compound & case & method & remark & result \\
\hline
single N-for-O substitution in amorphous-phase InGaZnO$_{4}$ & at an O site with original bond lengths of 1.89 and 1.89 Å (Ga–O) and 2.20 Å (In–O) & DD-PBE0 & a learned potential made the glass; not checked against measurements, and a related check on crystals missed; a single hole may be bound too weakly; one site in one model & (+1/0) CTL below the CBM 1.16 eV; (0/−1) CTL below the CBM 0.98 eV; (+1/0) CTL above the VBM 2.19 eV; (0/−1) CTL above the VBM 2.37 eV \\
the gas-phase ligand exchange SiCl4 + Al(CH3)3 → SiCl3CH3 + Al(CH3)2Cl & - & CCSD(T)//ωB97X-D3(BJ) & not checked against measurements & activation enthalpy ΔH‡ at 298 K for the singlet pathway from isolated reactants 79.4 kJ mol⁻¹ \\
amorphous HfO2 with 6.7 OH per nm² & reaction O-H* + Hf(OtBu)4 → O-Hf(OtBu)3* + tBuOH (Hf(OtBu)4 = tetrakis(tert-butoxo)hafnium) at a full inhibitor layer of acetylacetone (enol) (bound by Hacac + OH* → C5H7O2* + H2O; 3.3 per nm²), 1.19 nm² cell & optB88-vdW//r2SCAN+rVV10 & not checked against measurements; from a constrained structure, not a true saddle; one patch of a glass that a learned potential made & apparent barrier (transition state vs. separated reactants) 3.00 eV; ΔE$_{TS}$ = E$_{TS}$(with inhibitor) − E$_{TS}$(without inhibitor), best site on each surface 5.05 eV \\
dissociative electron capture by gaseous Ir(O)H$_{2}$ to give Ir(O)H + H⁻ & - & r2SCAN-D4//ωB97X-D3(BJ) & not checked against measurements & 0 K thermochemical threshold energy 2.25 eV \\